hydroxylated anatase TiO2(001), with 4.7 terminal OH per nm², reaction OH* + NH3 → NH2* + H2O (surface group's replacement), 1.28 nm² cell | transition-state theory on ωB97M-V//r2SCAN+rVV10 (remark: not checked against measurements; a barrierless path may exist; the barrier may be largely the molecule's release from another site; the products lie above the transition state) | lg(k/s⁻¹), adsorbed state → TS, at 300 °C 3.0 | lg(k/s⁻¹), adsorbed state → TS, at 400 °C 4.5
α-quartz SiO₂(0001) with 9.7 OH per nm², all in geminal Si(OH)2 pairs, etch step (*O)SiF3 + HF(g) + NH3(g) → *OH + NH3(g) + SiF4(g) (HF breaking the last Si-O back bond, with NH3 as the proton's relay; once the site has reacted with 1 HF), 1.44 nm² cell | transition-state theory on RPBE//r2SCAN+rVV10 (remark: r2SCAN+rVV10 missed its lab check on barriers; a barrierless path may exist; a lower path may exist; this method's largest rise lies between other states) | log10 of the unimolecular rate constant in s⁻¹ at 25 °C, intermediate to transition state -6.5 | log10 of the unimolecular rate constant in s⁻¹ at 250 °C, intermediate to transition state 2.3 | log10 of the unimolecular rate constant in s⁻¹ at 600 °C, intermediate to transition state 7.1